First-principles data

compound	space group	system	experimental value	theory	remark	result
BaIn2H2	P-3m1	-	-	PET-OMAD-S (machine-learned potential)	-	volume 20.1 Å³/atom
HfTiO4	I41/amd	-	-	PET-OMAD-S (machine-learned potential)	without LO-TO splitting	highest zone-center phonon 907 cm-1
FrCu<sub>3</sub>S<sub>2</sub>	P-3m1	-	-	TM	-	electron effective mass 0.44 m_e
Mo<sub>3</sub>S<sub>3</sub>Se<sub>2</sub>Te	Cm	-	-	r²SCAN+D3(BJ)	-	lowest optical phonon at the zone centre (negative if imaginary) 96.83 cm⁻¹
scheelite-type CaMoO<sub>4</sub>	I4<sub>1</sub>/a	(110) in-plane biaxial strain of +1%, no out-of-plane cell relaxation	unstrained CaMoO4 (powellite, tetragonal, I41/a): refractive index = 1.974 (at 589 nm)	HSE06+BSE	-	binding energy of the lowest direct exciton 1.482 eV; energy of the lowest bright exciton 3.941 eV; refractive index at 589 nm with excitons 2.065
BaLuO<sub>6</sub>Br	P312	under 3 GPa	-	r2SCAN	-	lowest optical phonon at the zone centre (negative if imaginary) -38.61 cm⁻¹; mean electronic relative permittivity 3.606; long-wavelength refractive index (mean over directions) 1.899
YScIn<sub>2</sub>N<sub>4</sub>	P2/m	-	-	PBEsol	-	shear modulus (Hill average) 97.93 GPa; Young's modulus (Hill average) 249.3 GPa; Poisson's ratio (Hill average) 0.273; longitudinal speed of sound in a polycrystal 6.750 km/s; transverse speed of sound in a polycrystal 3.772 km/s
SrMgO2	P4/nmm	on the lattice of BaMgO2	-	B3PW91	-	calculated smallest direct gap 4.601 eV
Ti<sub>3</sub>Fe<sub>3</sub>Ir<sub>3</sub>InGa<sub>2</sub>	Imm2	-	-	HSE06	-	formation energy -0.49 eV/atom
Ti2Co	I4/mmm	-	-	rev-vdW-DF2	without LO-TO splitting	highest zone-center phonon 329 cm-1
Zr<sub>2</sub>TaRh	P4/mmm	-	-	r2SCAN	-	volume 18.9 Å³/atom
ordered Mg<sub>0.5</sub>Zn<sub>0.5</sub>Hf<sub>1.5</sub>Zr<sub>0.5</sub>	I4/mmm	-	-	HSEsol	-	density of states within about 0.4 eV of the Fermi level 0.559 states/eV per atom